Simulation summary

Al1 Ga1 La2 O6 in No. 148 by DFT-PBEsol (remark: doubtful: it includes the strain energy of another functional's geometry) => energy of mixing from LaGaO3 and LaAlO3 in the R-3c structure 3.777 meV/atom